First-principles data

Formula & Symmetry & Case & Theory & Remark & Result \\
\hline
Co$_6$WTa & P4/mmm & +0.8% equibiaxial strain in (001) & DFT-r2SCAN & - & average DOS within approximately ±0.2 eV of the Fermi level 0.863 states/eV per atom; energy relative to the unstrained structure 1.928 meV atom⁻¹; average of the two in-plane principal stresses (tension taken as positive) 3.503 GPa \\
WV$_2$TiN$_4$ & Pmm2 & +0.8% equibiaxial strain in (001) & DFT-PBE & - & average DOS within approximately ±0.2 eV of the Fermi level 0.140 states/eV per atom; energy relative to the unstrained structure 2.724 meV atom⁻¹; average of the two in-plane principal stresses (tension taken as positive) 5.980 GPa \\
Zr2Ta3 & R-3m & - & PW91 & - & average DOS within approximately ±0.2 eV of the Fermi level 1.647 states/eV per atom \\
Zr$_2$Hf$_3$C$_2$N$_3$ & Cm & - & DFT (LDA) & - & average DOS within approximately ±0.2 eV of the Fermi level 0.242 states/eV per atom \\
HfZrSiN & R3m & - & DFT-PBEsol & - & average DOS within approximately ±0.2 eV of the Fermi level 0.443 states/eV per atom; average Fermi velocity 5.775 10⁵ m/s \\
Mn$_4$CaEuP$_4$ & P2/m & - & DFT-PBE & doubtful & average DOS within approximately ±0.2 eV of the Fermi level 0.701 states/eV per atom; spin polarization near E$_F$ 22.72 % \\
GeSnC$_2$ & R3m & - & revPBE & - & average DOS within approximately ±0.2 eV of the Fermi level 0.061 states/eV per atom \\
ZrHfIn$_2$Si$_2$ & P-3m1 & P = 2 GPa & DFT-PBE & - & average DOS within approximately ±0.2 eV of the Fermi level 0.717 states/eV per atom \\